Computed values

Task: estimate the HSE06 hybrid DFT result for S<sub>O</sub> (4-fold site) in SrPuO<sub>4</sub> [R-3m] (1 in every 16 substituted) (remark: doubtful: the cells may be in different spin or electronic states, so their differences needn't come from the stated change).
Answer: density of states within about 0.4 eV of the Fermi level 0.113 states/eV per atom, spin polarisation near the Fermi level 98.19 % and largest spin moment on one atom 2.843 μB

Q: What does r2SCAN+SOC give for Pt<sub>Ag</sub> in Sr<sub>6</sub>AgCu [P-31c] (1 in every 4 substituted)?
A: The density of states within about 0.4 eV of the Fermi level is 0.848 states/eV per atom.

Q: What does vdW-DF-cx give for La<sub>Ir</sub>[0] in SrLaIr [P3m1] (27 atoms per supercell)?
A: The density of states within about 0.4 eV of the Fermi level is 0.694 states/eV per atom.

Q: What does r2SCAN meta-GGA give for the neutral F vacancy in K2RuF6 [No. 164] (27-atom supercell) (remark: doubtful: the cells may be in different spin or electronic states, so their differences needn't come from the stated change)?
A: The density of states within about 0.4 eV of the Fermi level is 0.235 states/eV per atom.

Q: What does HSE06 hybrid DFT give for In<sub>i</sub>[0] in CoNi<sub>2</sub>InSb [P-6m2] (30 atoms per supercell) (remark: doubtful: a missing or small moment may come from starting with too little spin, or none)?
A: The density of states within about 0.4 eV of the Fermi level is 0.489 states/eV per atom.

Q: What does HSE06 hybrid DFT give for CaIrO<sub>4</sub> [P2<sub>1</sub>/c]?
A: The density of states within about 0.4 eV of the Fermi level is 0.137 states/eV per atom, the spin polarisation near the Fermi level is 92.97 % and the largest spin moment on one atom is 0.428 μB.

Task: estimate the rSCAN result for Nb<sub>i</sub>[0] in NbW<sub>2</sub>MoS<sub>8</sub> [Pmm2] (24 atoms per supercell) (remark: doubtful: the cells may differ in a second way, such as a distortion that only some of them made, so their differences needn't come from the stated change).
Answer: density of states within about 0.4 eV of the Fermi level 0.258 states/eV per atom

Task: estimate the DFT (PBEsol) result for Bi<sub>2</sub>Pd [Pa-3].
Answer: density of states within about 0.4 eV of the Fermi level 0.462 states/eV per atom

Task: estimate the rVV10 result for Sn<sub>2</sub>TiS<sub>4</sub>TeSe [Cm].
Answer: density of states within about 0.4 eV of the Fermi level 0.242 states/eV per atom, shear modulus (Hill average) 16.49 GPa, Young's modulus (Hill average) 42.01 GPa, highest zone-centre vibration of the computed cell 328.0 cm⁻¹, energy of mixing from Sn2TiS4Se2 and Sn2TiS4Te2 in the C2/m structure -11.68 meV/atom and Poisson's ratio (Hill average) 0.274

Q: What does HSE06 hybrid DFT give for a neutral N interstitial in Ti5GeSi2 [Fmmm] (32-atom cell)?
A: The density of states within about 0.4 eV of the Fermi level is 0.634 states/eV per atom.

Task: estimate the DFT (PBEsol) result for V<sub>Sn</sub>[0] in Ca<sub>2</sub>La<sub>3</sub>Sn<sub>3</sub> [P6<sub>3</sub>/mcm] (32 atoms per supercell).
Answer: density of states within about 0.4 eV of the Fermi level 0.728 states/eV per atom

Q: What does DFT-LDA give for Ti<sub>2</sub>Co<sub>3</sub>Sn<sub>2</sub> [R3m]?
A: The density of states within about 0.4 eV of the Fermi level is 0.644 states/eV per atom, the spin polarisation near the Fermi level is 24.80 % and the largest spin moment on one atom is 0.601 μB.

Q: What does r2SCAN meta-GGA give for SrMgInAl<sub>2</sub> [Imm2]?
A: The density of states within about 0.4 eV of the Fermi level is 0.248 states/eV per atom.

Q: What does DFT-LDA give for Mn<sub>3</sub>Cr<sub>2</sub>Fe<sub>3</sub>Co<sub>3</sub>Si<sub>5</sub> [R3m] (remark: doubtful)?
A: The density of states within about 0.4 eV of the Fermi level is 0.764 states/eV per atom, the spin polarisation near the Fermi level is 50.93 % and the largest spin moment on one atom is 2.265 μB.

Q: What does HSE06 hybrid DFT give for Sr<sub>2</sub>MgZn [P4/mmm]?
A: The density of states within about 0.4 eV of the Fermi level is 0.704 states/eV per atom, the shear modulus (Hill average) is 13.87 GPa, the Young's modulus (Hill average) is 34.23 GPa, the elastic constant C11 is 35.97 GPa, the elastic constant C12 is 12.93 GPa and the elastic constant C13 is 16.84 GPa.

Q: What does BEEF-vdW give for In substituting for Mg (site 1 of 3) in Mg5YAg6 [P2/m] (20% In)?
A: The density of states within about 0.4 eV of the Fermi level is 0.304 states/eV per atom.